Calculated properties

Ga3Al2As3P2 in Cm was studied in r²SCAN (remark: without LO-TO splitting), where its maximum zone-center phonon frequency (no LO-TO splitting) equals 432 cm^-1.